Task: estimate the PET-MAD-S 1.6 (machine-learned potential) result for Sr2KCsSTe2 in #8 (remark: doubtful: the cell and its end members may not have kept one structure).
Answer: energy of mixing ΔE_mix (reference states: Cs2Sr2STe2 and K2Sr2STe2, both in space group C2/m) 15.52 meV per atom